| Compound | Space group | Case | Functional | Remark | Result |
|---|---|---|---|---|---|
| SrGaN | P4/nmm | (100) surface, 5.7 Å film | mBEEF | - | ionization energy 3.77 eV |
| Ga3AlAs2Sb2 | Pm | Zn substituting for Ga (site 3 of 3), 1 in 12 | SCAN+rVV10 | doubtful: it includes the strain energy of another functional's geometry | substitution energy 0.41 eV |
| Mg2Cd4Se3S2Te | Cm | - | PET-OMAD-S (machine-learned potential) | - | bulk modulus 50 GPa |
| Ti5GaSi2 | I4/mcm | neutral Ga antisite on the Ti site (GaTi) (11-fold site), 32-atom simulation cell, with respect to the elemental phases | r2SCAN meta-GGA | - | defect formation energy 1.22 eV |
| Sn2Si5C6Ge | R3m | B substituting for C (site 6 of 6), 16.7% B | GGA-PBEsol | - | density of states within about 0.4 eV of the Fermi level 0.140 states/eV per atom |
| Ga2AlN2P | P63mc | - | r2SCAN meta-GGA | - | density of states within about 0.4 eV of the Fermi level 0.041 states/eV per atom |
| PtNi3 | R-3m | (11-20) surface, 3.9 Å film | GGA-PBEsol | - | mean distance to the nearest neighbour 2.370 Å; distance between the film's outermost nuclei 2.698 Å; shortest distance between two atoms 2.214 Å |
| YCuZn | P31m | Cd-for-Zn substitution (CdZn), sublattice concentration 1/9 | GGA-PBEsol | - | density of states within about 0.4 eV of the Fermi level 0.699 states/eV per atom |